Rh₆ScTa [Fm-3m] by DFT (r2SCAN) → reflectance dip wavelength 600 nm, R at the reflectance dip 55 %
ordered Rb₀.₅K₀.₅AuTe [P-3m1] by r2SCAN+rVV10 → reflectance dip wavelength 660 nm, R at the reflectance dip 23 %
Mo₅P₂Si [Immm] by DFT (r2SCAN) → reflectance dip wavelength 540 nm, R at the reflectance dip 49 %
Al₄Au₃Ca₂In [P-4m2] by DFT (r2SCAN) → reflectance dip wavelength 400 nm, R at the reflectance dip 47 %